Computed values

At the PET-MAD, anharmonic (SCPH), static frequency at 300 K, on a structure that the potential relaxed and DFT didn't level, calcium nickel silicide (CaNi5Si3) (Cmcm) (temperature: 300) shows a static frequency of the lowest-lying zone-centre optic mode at room temperature by SCPH with a machine-learning interatomic potential of 52 cm^-1.

At the PET-MAD, anharmonic (SCPH), static frequency at 300 K, on a structure that the potential relaxed and DFT didn't level, Li3PS4 (P-43m) (temperature: 300) shows a static frequency of the lowest-lying zone-centre optic mode at room temperature by SCPH with a machine-learning interatomic potential of 91 cm^-1.

According to PET-OMAD, anharmonic (SCPH), static frequency at 300 K, on a structure that the potential relaxed and DFT didn't, potassium palladium telluride (K2PdTe2) (Immm) (temperature: 300) has a static frequency of the lowest-lying zone-centre optic mode at room temperature by SCPH with a machine-learning interatomic potential of 48 cm^-1.

At the PET-OMat, anharmonic (SCPH), static frequency at 300 K (on a structure that the potential relaxed and DFT didn't) level, CaCu(CO3)2 (P-1) (temperature: 300) shows a static frequency of the lowest-lying zone-centre optic mode at room temperature by SCPH with a machine-learning interatomic potential of 40 cm^-1.

According to PET-OMat, anharmonic (SCPH), static frequency at 300 K, on a structure that the potential relaxed and DFT didn't, calcium copper sulfide (CaCu2S2) (I41/amd) (temperature: 300) has a static frequency of the lowest-lying zone-centre optic mode at room temperature by SCPH with a machine-learning interatomic potential of 18 cm^-1.

According to PET-OMat, anharmonic (SCPH), static frequency at 300 K, on a structure that the potential relaxed and DFT didn't, europium yttrium titanium oxide (EuYTiO5) (P21/m) (temperature: 300) has a static frequency of the lowest-lying zone-centre optic mode at room temperature by SCPH with a machine-learning interatomic potential of 59 cm^-1.

According to PET-OMat, anharmonic (SCPH), static frequency at 300 K (on a structure that the potential relaxed and DFT didn't), CsYV2O7 (R3m) (temperature: 300) has a static frequency of the lowest-lying zone-centre optic mode at room temperature by SCPH with a machine-learning interatomic potential of 44 cm^-1.